Computed values

1. PbCs2Cl2Br2 in I4/mmm: BEEF-vdW volume 44.1 Å3/atom
2. In3Ir in P42/mnm, Tl(In) center (2-fold site), 1 out of 24: DFT (LDA) (remark: doubtful: it includes the strain energy of another functional's geometry) ΔE_sub 0.52 eV
3. CoWGe(10-10) surface in P-62m, 20.7-Å-thick slab: r2SCAN+rVV10 (remark: doubtful: it includes the strain energy of another functional's geometry) surface energy σ 2.68 J/m²
4. CuHfNS in R-3m: PET-OMat-S (machine-learned potential) G_Hill 51.15 GPa, Young's modulus E in the Hill approximation 136.8 GPa, elastic constant C11 216.1 GPa, elastic constant C12 141.7 GPa, elastic constant C13 87.23 GPa, elastic constant C33 207.3 GPa
5. Al3In3PSb5 in P3m1, P(Sb)[0] center (site 2 of 5), 36-atom supercell, elemental reference states: DFT-PBEsol formation energy E_f -0.30 eV
6. Al2Cs2P2S(010) surface in C2/m, 9.9-Å-thick slab: DFT (r2SCAN) calculated energy gap 2.02 eV
7. Hg4SSe2Te in I-42m, V(Se)[0] center, 32-atom supercell: sX-LDA calculated maximum bandgap in the neighbourhood of the Fermi energy 0.917 eV, calculated energy separation between the highest filled and lowest empty states 0.917 eV
8. Au4Ti in C2/m, Sb(Au) center, 1 out of 24: r2SCAN+SOC (remark: doubtful: it includes the strain energy of another functional's geometry) ΔE_sub 1.66 eV
9. AlB2-type TiB2: DFT (r2SCAN) electronic density of states near the Fermi level (within about 0.4 eV) 0.131 states/eV per atom
10. cubic Al3Ti, Co(Ti) center, 1 out of 8: DFT (LDA) (remark: doubtful: it includes the strain energy of another functional's geometry) ΔE_sub 1.08 eV
11. Mg3Pd2Ag3 in P-62m: PET-OMat-S (machine-learned potential) elastic constant C44 29.57 GPa, Voigt-Reuss-Hill Poisson ratio ν_VRH 0.332, vL (polycrystal) 4.004 km s⁻¹, aggregate shear-wave velocity VS 2.008 km s⁻¹, elastic Debye temperature θD 257.4 K
12. Co5CrAs in P4/mmm, V(Cr)[0] center, 28-atom supercell, elemental reference states: DFT-PBEsol (remark: doubtful) formation energy E_f 3.38 eV
13. AlGa3InP5(100) surface in Imm2, 5.9-Å-thick slab: PET-MAD-S 1.6 (machine-learned potential) surface energy σ 0.92 J/m²
14. BiNbTi2Zr4 in Amm2: DFT-PBEsol vL (polycrystal) 4.275 km s⁻¹, aggregate shear-wave velocity VS 1.808 km s⁻¹, elastic Debye temperature θD 222.5 K
15. scheelite-type VYO4(101) surface, 9.1-Å-thick slab: N12 E_vac − E_CBM 2.89 eV
16. ScPoBr in Pmmn, sheet, 1 layer: DFT (LDA) IP 4.94 eV
17. Sc4IrCu2In in R-3m, (11-20) surface, 7.0 Å film: hybrid DFT (HSE06) (remark: doubtful: it includes the strain energy of another functional's geometry) surface energy σ 1.35 J/m²
18. MoW5(101) surface in P4/mmm, 12.0-Å-thick slab: MS0 WF 4.05 eV
19. Al2NiIr2Zr3Mg in Amm2: HISS electronic density of states near the Fermi level (within about 0.4 eV) 0.502 states/eV per atom
20. Mo3WSe5Te3 in Pm, V(Se)[0] center (site 3 of 5), 24-atom supercell: r2SCAN+rVV10 calculated maximum bandgap in the neighbourhood of the Fermi energy 0.246 eV, calculated energy separation between the highest filled and lowest empty states 0.246 eV
21. Pt2YMg in Fm-3m: r2SCAN+SOC enthalpy of formation -1.02 eV/atom
22. Sn4Ag9Au3 in P3m1, Pd(Ag) center (site 4 of 9), doped with 11.1% palladium: DFT (r2SCAN) cell parameter a 3.075 Å, length of lattice vector c 37.70 Å, ⟨d⟩ from the doped site to its 12 NNs 2.925 Å, relative change in volume per atom -1.188 %
23. Sc4BiAs2 in P21/m, neutral Sc vacancy (3-fold site), 28-atom cell, from the pure elements: DFT (r2SCAN) formation energy E_f 2.34 eV
24. InPd6YGd in P3m1: DFT-PBEsol total magnetic moment per atom 0.79 μB per atom
25. Sn2Ir2Ba in Cmme, Ge(Sn) center (4-fold site), 1 out of 12: r2SCAN+SOC electronic density of states near the Fermi level (within about 0.4 eV) 0.547 states/eV per atom
26. RbCsI2Cl12 in R-3m: DFT (LDA) enthalpy of formation -0.92 eV/atom
27. Al3Sc2La(110) surface in P4/mmm, 4.9-Å-thick slab: DFT (LDA) WF 3.29 eV
28. Sn2Hf3S3Se7 in P3m1, V(S)[0] center (site 2 of 3), 45-atom supercell: r2SCAN+D3(BJ) mean radial displacement of the defect's first coordination shell (positive outward) 0.349 Å, largest displacement of a host atom 0.368 Å
29. AlFe8Nb2Ta in P3m1: vdW-DF2 electronic density of states near the Fermi level (within about 0.4 eV) 1.236 states/eV per atom, spin polarization around the Fermi energy -5.32 %, maximum site-projected spin moment 1.441 μ_B
30. Nb6CoRh in Pm-3: BEEF-vdW volume 16.9 Å3/atom
31. Ga4BNP4 in Cm: hybrid DFT (HSE06) calculated smallest valence-to-conduction band gap at the same k-point 1.516 eV
32. Mo3Nb2(0001) surface in R-3m, 9.2-Å-thick slab: MACE-MPA-0 (machine-learned potential) surface energy σ 3.27 J/m²